- Ag$_{2}$BeSnTe$_{4}$ [I-4, tetragonal], wavelength: 850, thickness: 800, diameter: 10, bias: 2.8, gap: HSE06, bands: hse06, electron mobility: 1100: a photodiode's simulation (drift-diffusion from r2SCAN and HSE06, with an input set by hand) (remark: with an input set by hand) photodiode bandwidth 43.61 GHz, quantum efficiency at 850 nm 98 %, bandwidth-efficiency product 42.70 GHz, saturation current density 15560.0 A/cm²
- Ag$_{2}$HgGeSeS$_{3}$ [Cm, monoclinic]: r2SCAN hole mass in the heaviest direction 2.97 mₑ, holes' distance to the next band at their edge 0.07 eV, holes' least distance to the next band, among the states near their edge 0.02 eV, distance from the holes' edge to the other spin's 0.00 eV
- BaBi$_{2}$O$_{6}$ [P-31m, trigonal]: r2SCAN+rVV10 bulk modulus 80 GPa
- B2 CoGa [Pm-3m, cubic]: r2SCAN root-mean-square Fermi velocity 5.49 10⁵ m/s, plasma frequency along a 4.61 eV, plasma frequency along b 4.61 eV, plasma frequency along c 4.61 eV
- Gd$_{3}$ONSe$_{2}$ [C2/m, monoclinic]: r2SCAN (remark: the magnetic order is undecided) largest atomic moment 6.86 μB, magnetisation 0.00 T, lead of parallel spins over the best other order -6 meV per magnetic atom
- ZnNiSi$_{2}$O$_{6}$ [C2/c, monoclinic]: r2SCAN+U (remark: without LO-TO splitting) highest zone-center phonon frequency 1066 cm-1
- SrCdBiH [P4/nmm, tetragonal]: r2SCAN+rVV10 formation energy -0.58 eV/atom
- Ba$_{3}$CaPd [Cm, monoclinic]: BEEF-vdW density 4.03 g/cm³, energy above competing phases 38 meV/atom, states at Fermi level 0.81 per eV per atom